Computed values

With rev-vdW-DF2, we obtain for a single substitutional Cu impurity in the surface plane of Mo(100) (remark: run without spin, though it may be magnetic) a height of Cu above the clean surface's top atoms of -0.04 Å, a displacement of Cu from the lattice site of 0.22 Å, a distance from Cu to the nearest Mo of 2.65 Å, a Bader charge of Cu of -0.34 e and a largest displacement of a host atom of 0.25 Å.

Calculations on one Cu atom filling a single Ir vacancy 0.3 Å beneath the Al/Ir-terminated (110) facet of IrAl with rev-vdW-DF2 yield a height of Cu above the clean surface's top atoms of -0.19 Å, a displacement of Cu from the lattice site of 0.07 Å, a distance from Cu to the nearest Al of 2.55 Å, a distance from Cu to the nearest Ir of 2.91 Å, a Bader charge of Cu of -0.48 e and a largest displacement of a host atom of 0.10 Å.

Calculations on Cu in place of one Al atom 2.7 Å below the Al-terminated γ-TiAl(110) surface (indices of the four-atom cell) with rev-vdW-DF2 yield a height of Cu above the clean surface's top atoms of -2.79 Å, a displacement of Cu from the lattice site of 0.06 Å, a distance from Cu to the nearest Al of 2.68 Å, a distance from Cu to the nearest Ti of 2.82 Å, a Bader charge of Cu of -1.17 e and a largest displacement of a host atom of 0.11 Å.

With rev-vdW-DF2, we obtain for Cu-doped ferromagnetic Ni(100) (one Ni site substituted, 5.2 Å below the surface) a height of Cu above the clean surface's top atoms of -5.18 Å, a displacement of Cu from the lattice site of 0.01 Å, a distance from Cu to the nearest Ni of 2.48 Å, a Bader charge of Cu of 0.04 e, a change in the slab's magnetic moment of -0.9 μB and a largest displacement of a host atom of 0.03 Å.

Calculations on a single Cu dopant replacing a host atom 4.6 Å under the Pt(111) surface with rev-vdW-DF2 yield a height of Cu above the clean surface's top atoms of -4.61 Å, a displacement of Cu from the lattice site of 0.03 Å, a distance from Cu to the nearest Pt of 2.74 Å, a Bader charge of Cu of 0.43 e and a largest displacement of a host atom of 0.08 Å.

With rev-vdW-DF2, we obtain for one Cu atom filling a single Co vacancy 4.1 Å beneath the Al/Co-terminated (110) facet of CoAl a height of Cu above the clean surface's top atoms of -4.11 Å, a displacement of Cu from the lattice site of 0.02 Å, a distance from Cu to the nearest Al of 2.49 Å, a distance from Cu to the nearest Co of 2.82 Å, a Bader charge of Cu of -1.23 e and a largest displacement of a host atom of 0.07 Å.

With rev-vdW-DF2, we obtain for Cu in place of one Si atom 0.5 Å below the Si-terminated tetragonal MoSi2(112) surface a height of Cu above the clean surface's top atoms of -0.23 Å, a displacement of Cu from the lattice site of 0.26 Å, a distance from Cu to the nearest Si of 2.33 Å, a distance from Cu to the nearest Mo of 2.71 Å, a Bader charge of Cu of -0.20 e and a largest displacement of a host atom of 0.53 Å.

With rev-vdW-DF2, we obtain for Cu in place of one Ir atom 0.6 Å below the Si-terminated IrSi(011) surface (axes b < a < c) a height of Cu above the clean surface's top atoms of -0.53 Å, a displacement of Cu from the lattice site of 0.10 Å, a distance from Cu to the nearest Si of 2.40 Å, a distance from Cu to the nearest Ir of 2.74 Å, a Bader charge of Cu of 0.03 e and a largest displacement of a host atom of 0.19 Å.